YHf₂Zr [P6̄m2, #187] by PET-MAD-S 1.6 (machine-learned potential) => shear modulus (Hill average) 44.23 GPa, Young's modulus (Hill average) 109.8 GPa, elastic constant C11 135.6 GPa, elastic constant C12 48.37 GPa, elastic constant C13 31.31 GPa, elastic constant C33 144.0 GPa
Tl₃Ga₃S₂Se₄, ultrathin sheet by PBEsol => electron affinity 4.7 eV
CsCuH₂O₂ [C2, #5] by PBEsol => mean distance from the Cs site to its 12 nearest neighbours 3.168 Å
MnFePtPd₉ [P3m1, #156] by PBEsol => density of states within about 0.4 eV of the Fermi level 1.049 states/eV per atom, spin polarisation near the Fermi level -14.93 %, largest spin moment on one atom 3.887 μB
LiOsO3 [R-3c], +1.5% biaxial strain in the (0001) plane, other dimensions held by LAK => density of states within about 0.2 eV of the Fermi level 0.549 states/eV per atom, energy relative to the unstrained cell 5.524 meV/atom, mean in-plane stress, positive in tension 6.324 GPa
InGaNAs [R3m, #160], -3% biaxial strain parallel to (0001) by PBE => density of states within about 0.2 eV of the Fermi level 0.123 states/eV per atom, energy relative to the unstrained cell 20.27 meV/atom, mean in-plane stress, positive in tension -5.635 GPa
In₆Ga₂Te₇S [Amm2, #38] by HSE06 => computed band gap 0.4 eV
In₄TeSe₂S [P3m1, #156] by PBE+D3(BJ) => formation energy -0.4 eV per atom
Li₅SbO₅ [C2/m, #12], uniaxially strained by -3% along [001] by PBEsol => electron effective mass 0.55 electron masses
LiCaHGeO4 [P21] by PBEsol => mean distance from the Ge site to its 4 nearest neighbours 1.772 Å
MnZnTe₂ [R3̄m, #166], uniaxially strained by +1.6% along [0001] by PBEsol => mean transverse strain -0.665 %
SrCu₂O₃ [Cmmm, #65], -2% biaxial strain parallel to (001) by RPBE => volume 14 Å³ per atom